DFT results

crystal	space group	case	theory	remark	result
AlBAs₂	No. 12	-	LAK	-	DOS within ~0.2 eV of EF 0.033 states/eV per atom
Zn₂PbSn	No. 6	-2% biaxial strain in the (001) plane	optB86b-vdW	-	DOS within ~0.2 eV of EF 0.406 states/eV per atom; average Fermi velocity 11.09 10⁵ m/s; E(ε) − E(0) 4.937 meV/atom; avg. in-plane stress (+ = tension) -1.669 GPa
SrCaRu₂O₆	No. 121	-	GGA-PBE	-	DOS within ~0.2 eV of EF 0.460 states/eV per atom; near-EF spin polarization -45.72 %; highest spin moment of any atom 1.041 Bohr magnetons
TaZr₂C₂N	No. 156	on the lattice of HfZr2C2N	GGA-PBEsol	-	DOS within ~0.2 eV of EF 0.311 states/eV per atom; isotropically averaged Drude plasma energy 5.155 eV; ωp (basal plane) 5.386 eV; ωp ∥ c 4.657 eV; orientationally averaged ρλ figure of merit 12.05 10⁻¹⁶ Ω m²; (ρλ)_ab 11.06 10⁻¹⁶ Ω m²
MoCrC₂	No. 194	-	GGA-PBE	doubtful: the average over energy may be far from the value at the Fermi level itself, and can even change the other way	DOS within ~0.2 eV of EF 0.318 states/eV per atom
AlInAs₂	No. 123	-	GGA-PBE	-	DOS within ~0.2 eV of EF 0.382 states/eV per atom; average Fermi velocity 8.661 10⁵ m/s
antifluorite Mg₂Sn	-	on the lattice of Mg2Pb	WC	doubtful	DOS within ~0.2 eV of EF 0.083 states/eV per atom
TaMoCo₆	No. 187	-	r²SCAN	-	DOS within ~0.2 eV of EF 0.894 states/eV per atom
TaSn₂S₄Se₂	No. 156	-	PBE+D3(BJ)	-	DOS within ~0.2 eV of EF 0.260 states/eV per atom
CGe2Si5	R3m	-	GFN1-xTB (tight binding)	-	DOS within ~0.2 eV of EF 0.082 states/eV per atom
SiC3	Pmm2	at 4 GPa	LDA	-	DOS within ~0.2 eV of EF 0.059 states/eV per atom
PdAu3Sn	P3m1	-	RPBE+SOC	-	DOS within ~0.2 eV of EF 0.424 states/eV per atom
KLaHfBiO6	F-43m	-	GGA-PBE	-	DOS within ~0.2 eV of EF 0.219 states/eV per atom
NbN	No. 186	-	WC	-	DOS within ~0.2 eV of EF 0.300 states/eV per atom; average Fermi velocity 3.257 10⁵ m/s
AgNi₄In	No. 187	-	GGA-PBEsol	doubtful	DOS within ~0.2 eV of EF 0.837 states/eV per atom
MoCoSi	No. 216	-3% biaxial strain in the (001) plane, other dimensions held	GGA-PBEsol	-	DOS within ~0.2 eV of EF 1.357 states/eV per atom; average Fermi velocity 1.995 10⁵ m/s; near-EF spin polarization 12.94 %; highest spin moment of any atom 0.151 Bohr magnetons; E(ε) − E(0) 43.82 meV/atom; avg. in-plane stress (+ = tension) -17.85 GPa
PbBiGaTe₄	No. 119	on the lattice of PbBiSbTe4	r²SCAN	doubtful	DOS within ~0.2 eV of EF 0.354 states/eV per atom
HfCo₂	No. 227	-	GGA-PBEsol	-	DOS within ~0.2 eV of EF 1.325 states/eV per atom; near-EF spin polarization -0.02 %; highest spin moment of any atom 0.234 Bohr magnetons
Sb	No. 221	at 1 GPa	GGA-PBE	doubtful	DOS within ~0.2 eV of EF 0.492 states/eV per atom
Fe₃CoAu₂	No. 156	-	GGA-PBE	-	DOS within ~0.2 eV of EF 1.243 states/eV per atom; near-EF spin polarization -72.36 %; highest spin moment of any atom 2.707 Bohr magnetons
AgEuHfWO₆	No. 216	-	PBEsol+U	doubtful	DOS within ~0.2 eV of EF 0.237 states/eV per atom; near-EF spin polarization 1.16 %
Hg₂Ga	No. 189	-	WC	-	DOS within ~0.2 eV of EF 0.380 states/eV per atom
Ti₂HgN₂	No. 99	-	GGA-PBEsol	-	DOS within ~0.2 eV of EF 0.467 states/eV per atom
AgNiSn₂	No. 164	-	revTPSS	-	DOS within ~0.2 eV of EF 0.428 states/eV per atom; average Fermi velocity 7.800 10⁵ m/s
Ta	Im-3m	-	PBE+SOC	-	DOS within ~0.2 eV of EF 1.354 states/eV per atom; average Fermi velocity 5.979 10⁵ m/s
MnFeCoIn	No. 216	-	r²SCAN	-	DOS within ~0.2 eV of EF 1.025 states/eV per atom; average Fermi velocity 2.630 10⁵ m/s; near-EF spin polarization -61.41 %; highest spin moment of any atom 3.210 Bohr magnetons
Hf₂SiC₃	No. 8	on the lattice of Ge2SiC3	GGA-PBEsol	-	DOS within ~0.2 eV of EF 0.557 states/eV per atom
Fe₅Co₄Pd	No. 123	-1% biaxial strain in the (001) plane	GGA-PBE	doubtful: the k-mesh, or the interpolation on it, may be too coarse	DOS within ~0.2 eV of EF 0.715 states/eV per atom; near-EF spin polarization -56.59 %
TaNb3AsP3	Pmm2	-	AM05	doubtful	DOS within ~0.2 eV of EF 0.115 states/eV per atom
VPtTe₄	No. 10	-1.5% biaxial strain in the (100) plane	PBE+D3(BJ)	-	DOS within ~0.2 eV of EF 0.536 states/eV per atom; near-EF spin polarization 41.83 %; highest spin moment of any atom 1.528 Bohr magnetons; E(ε) − E(0) 3.351 meV/atom; avg. in-plane stress (+ = tension) -1.423 GPa
InAlB₂Sb₄	No. 8	-	TPSS	-	DOS within ~0.2 eV of EF 0.125 states/eV per atom
NbMoSe4	-	sheet	GGA-PBE	-	DOS within ~0.2 eV of EF 0.637 states/eV per atom